Simulation summary

DFT (r2SCAN) predicts that InBAs2 in No. 156 has a volume of 20.7 A^3/atom.
TASK predicts that Ag2HgGeS2Te2 in No. 42 has a computed band gap of 0.38 eV.
hybrid DFT (HSE06) gives Ir2Pd2CoNi3Si4 in No. 25 (remark: doubtful: it includes the strain energy of another functional's geometry) a relative energy vs. Fmm2 ordering of 5.538 meV/atom.
hybrid DFT (HSE06) predicts that HfAl3C3Si in No. 160 has a computed band gap of 0.00 eV.
DFT (r2SCAN) gives Zr3Ti3C2N4 in Pmm2 (-2.4% uniaxial strain along [010]) a volume of 11.0 A^3/atom.
DFT (r2SCAN) gives AuAg2In2 in No. 107 (remark: doubtful: the k-mesh, or the interpolation on it, may be too coarse) a density of states within about 0.2 eV of the Fermi energy of 0.254 states/eV per atom.
DFT-LDA gives RbKCu2C4 in P-4m2 a computed lowest direct bandgap of 1.944 eV.
DFT (r2SCAN) gives TiMo5Ge2 in No. 115 a formation energy of -0.29 eV/atom.
DFT (PBEsol) predicts that Mg2ZrPbO6 in No. 146 has a Hill shear modulus of 74.15 GPa, an E_Hill of 189.7 GPa, an elastic tensor component C11 of 261.0 GPa, an elastic tensor component C12 of 114.3 GPa and an elastic tensor component C13 of 85.39 GPa.
DFT (r2SCAN) predicts that Ag4In4S6TeSe in No. 1 (keeping the Ag4Tl4S6TeSe lattice) has a computed lowest direct bandgap of 0.630 eV.
hybrid DFT (HSE06) predicts that Ag6Au2In in No. 71 has a density of states within about 0.2 eV of the Fermi energy of 0.226 states/eV per atom.
DFT (PBEsol) predicts that Co4InSn2Sb in No. 139 has a density of states within about 0.2 eV of the Fermi energy of 0.829 states/eV per atom.